Simulation summary

Calculations on the reaction Ru(Me-amd)2(CO)2* → Ru(Me-amd)2(CO)* + CO* on Ru(10-15) precovered with 1.8 Me-amd per nm² (1.69 nm² cell, Me-amd: N,N'-dimethylacetamidinate) with rev-vdW-DF2 (remark: this method missed its lab check on clean surfaces' barriers; it binds differently on the clean surface) yield an energy of the transition state less that on the clean surface, both relative to the gas of 1.68 eV.